Computed values

- a free-standing (001) film of 2 cation layers cut from polar orthorhombic (Pca21) HfO2, polar axis c, with 1 × (F⁻ added on the positive face and O replaced by F on the negative face) per 26 Å² cell, faces named by its polarization as cut: r2SCAN+rVV10 (remark: not checked against measurements; the film left that phase as it relaxed, and what it became depends on the search) average bond length of 2-fold coordinated F at the negative polar surface 2.12 Å, ⟨q_Bader⟩ of F bound to 2 cations at the P− face -0.74 e, average bond length of 2-fold coordinated O at the negative polar surface 1.96 Å, ⟨q_Bader⟩ of O bound to 2 cations at the P− face -1.20 e, average bond length of 3-fold coordinated O at the negative polar surface 2.10 Å, ⟨q_Bader⟩ of O bound to 3 cations at the P− face -1.30 e
- Pca2_1 ZrO2 (011) slab in vacuum (12 cation layers), P along c, 1 F⁻ adsorbed on the P+ surface and 1 F substituting for O on the P− surface per 38 Å²: r2SCAN+rVV10 (remark: not checked against measurements) average bond length of 2-fold coordinated F at the negative polar surface 2.21 Å, ⟨q_Bader⟩ of F bound to 2 cations at the P− face -0.79 e, average bond length of 2-fold coordinated O at the negative polar surface 2.03 Å, ⟨q_Bader⟩ of O bound to 2 cations at the P− face -1.27 e, average bond length of 3-fold coordinated O at the negative polar surface 2.13 Å, ⟨q_Bader⟩ of O bound to 3 cations at the P− face -1.32 e
- a free-standing (100) film of 8 cation layers cut from rock salt (Fm-3m) MgO, 2×2 cell, with 2 × (O replaced by 2 F) on each face per 35 Å² cell: r2SCAN+rVV10 (remark: not checked against measurements) ⟨d_M–F⟩ for surface μ_2-F 1.84 Å, average Bader charge on surface F atoms bonded to 2 cations -0.85 e, ⟨d_M–F⟩ for surface μ_4-F 2.08 Å, average Bader charge on surface F atoms bonded to 4 cations -0.91 e, ⟨d_M–O⟩ for surface μ_4-O 1.97 Å, average Bader charge on surface O atoms bonded to 4 cations -1.62 e
- isolated slab with 6 metal-atom layers built from bulk P42/nmc Hf0.5Zr0.5O2 in the (110) orientation, alternating Hf/Zr planes, 2 F substituting for each of 1 O per 26 Å² per side, indexed to a 3.6 × 3.6 × 5.2 Å cell: r2SCAN+rVV10 (remark: not checked against measurements; it may have no barrier to the lower form; only metastable) mean M–(μ_2-F) bond distance on the face with the higher vacuum energy level 2.14 Å, average net Bader charge of F with 2 cation neighbors at the face with the higher E_vac -0.76 e, mean M–(μ_2-O) bond distance on the face with the higher vacuum energy level 1.96 Å, average net Bader charge of O with 2 cation neighbors at the face with the higher E_vac -1.18 e, mean M–(μ_3-O) bond distance on the face with the higher vacuum energy level 2.13 Å, average net Bader charge of O with 3 cation neighbors at the face with the higher E_vac -1.35 e
- substrate-free film of 3 cation layers cut parallel to (0001) from a wurtzite-type GaN crystal (P63mc), (2×2) surface cell of 35 Å², F⁻ added to the positive face and H⁺ to the negative face, 3 of each: r2SCAN+rVV10 (remark: not checked against measurements) mean cation–F bond length for 2-coordinate F on the positively polarized surface 2.09 Å, average Bader charge on F atoms bonded to 2 cations at the positively polarized surface -0.77 e, mean cation–N bond length for 4-coordinate N on the positively polarized surface 1.95 Å, average Bader charge on N atoms bonded to 4 cations at the positively polarized surface -1.58 e